Computed values

compound & case & functional & remark & result \\
\hline
Ta atom migration along the coincidence-matched Rh(111)/TiN(111) heterointerface with Ti-terminated TiN & coincidence-site match of 16:13 surface cells, θ = 13.9°, TiN strain -0.4%, -0.4% & DFT (PBEsol) & the same calculation in r2SCAN missed its lab check; an idealized interface; metastable, as the host can rebuild around the defect & segregation energy from its most stable site in bulk Rh (negative if bound) 0.12 eV \\
B at the Σ9 (114)[1-10] symmetric tilt grain boundary in fcc Rh & 0.82 solute atoms per nm² & RPBE & the same calculation in r2SCAN missed its lab check & segregation energy from its most stable site in bulk Rh (negative if bound) (most stable site) -0.53 eV \\